Simulation summary

crystal; method; heat of formation [eV atom⁻¹]
Heusler Co2FeSn; r²SCAN; -0.05